Calculated properties

Crystal & Symmetry & System & Functional & Remark & Result & experimental value \\
\hline
Ni$_7$PtCuMn$_3$ & Pmmm & - & BEEF-vdW & - & net magnetization 1.23 μB per atom & - \\
Mo$_6$NbTaTi & P312 & (0001) plane strained biaxially by +1.5% & MACE-MPA-0 (machine-learned potential) & - & mean atomic volume 16.4 Å3/atom & - \\
Al$_5$InP$_6$ & C222 & (001) plane strained biaxially by -0.75% & DFT (r2SCAN) & - & calculated E$_g$ 1.88 eV & - \\
MoBi$_2$O$_6$ & I$\bar{4}$2m & - & DFT-PBEsol & doubtful & hole effective mass m$_h$* harmonically averaged over directions 3.142 mₑ & - \\
AlYCl$_6$ & C2 & (001) plane strained biaxially by -2% & rev-vdW-DF2 & - & conduction-band effective mass 1.08 mₑ & - \\
Ca$_3$GeO$_5$ & P$\bar{4}$3m & - & hybrid DFT (HSE06) & - & calculated E$_g$ 4.06 eV & - \\
Pd$_2$CaGeSi & P4/nmm & - & DFT-PBEsol & - & lowest zone-centre optic mode frequency (negative when imaginary) 63.12 cm^-1 & - \\
C$_{38}$H$_{40}$Cl$_6$N$_6$O$_2$S$_2$ & P$\bar{1}$ & - & rVV10 & doubtful & conduction-band effective mass 1.13 mₑ & - \\
antiperovskite SnCr$_3$N & - & - & PBEsol+DMFT & - & max. long-lived d moment (PM state) 1.029 Bohr magnetons; largest instantaneous d-shell magnetic moment 2.250 Bohr magnetons; quasiparticle mass renormalisation 2.307 & - \\
PtSrI$_6$ & R$\bar{3}$m & - & HSE06+D3 & - & mean atomic volume 43.4 Å3/atom & - \\
CdIn$_2$CaCl$_6$ & R3 & - & DFT-PBEsol & - & calculated E$_g$ 3.19 eV & - \\
antiperovskite Na$_3$SeH & - & - & DFT (r2SCAN) & - & mean atomic volume 18.2 Å3/atom & - \\
GaIn$_2$Te$_2$S & P4mm & at 2 GPa & rev-vdW-DF2 & - & reflectivity at 589 nm 40.21 %; refractive index at 589 nm 3.349; imaginary refractive index (589 nm) 1.868; refractive index at 193 nm 0.891; imaginary refractive index (193 nm) 2.062 & - \\
CoNiCu3 & Imm2 & at 10 GPa & OFR2 & - & calculated E$_g$ 0.00 eV & - \\
In$_2$PdBr$_4$Cl$_2$ & I4/mmm & uniaxial [001] strain of -1.5% & r²SCAN-L & - & strain energy per atom 0.543 meV/atom; uniaxial normal stress (compression negative) -0.272 GPa & - \\
FeMn$_3$Co$_4$ & Im$\bar{3}$m & - & DFT-PBEsol & - & bulk modulus K 223 GPa & - \\
Sc4AgNi2Zn & R-3m & - & r²SCAN+rVV10 & - & formation energy per atom -0.37 eV per atom & - \\
zinc-blende boron nitride & - & +2.4% shear deformation between [110] and [001] & HSE06+BSE & - & reflectivity at 589 nm 14.78 %; refractive index at 589 nm 2.249; refractive index at 193 nm 2.586; imaginary refractive index (193 nm) 0.000 & unstrained BN (zincblende, F-43m): refractive index = 2.117 (nominally at 540-590 nm) \\
niobium pentachloride & P6$_3$/mmc & - & DFT (r2SCAN) & doubtful & hole effective mass m$_h$* harmonically averaged over directions 5.127 mₑ & - \\
Ag$_2$EuSi$_2$ & I4/mmm & (110) plane strained biaxially by -1.6% & DFT (r2SCAN) & - & net magnetization 1.36 μB per atom & - \\
GaSc$_5$N$_6$ & C2/m & (001) plane strained biaxially by +3% & DFT (r2SCAN) & - & hole effective mass m$_h$* harmonically averaged over directions 0.417 mₑ; average of the two in-plane principal stresses (tension taken as positive) 13.44 GPa & - \\
magnesium indium selenide & I422 & at 4 GPa & M11 & - & calculated E$_g$ 5.41 eV & - \\
MoW$_2$Se$_3$STe$_2$ & P1 & 17% unlike-species pairs, Cm ordering & r²SCAN+D3(BJ) & - & configurational energy relative to the ordered Cm structure containing 42% unlike pairs -6.643 meV/atom & - \\
SnGeO$_4$ & Cmmm & (100) plane strained biaxially by -2.4% & DFT-PBEsol & - & hole effective mass m$_h$* harmonically averaged over directions 1.294 mₑ; strain energy per atom 21.54 meV/atom; average of the two in-plane principal stresses (tension taken as positive) -13.75 GPa & - \\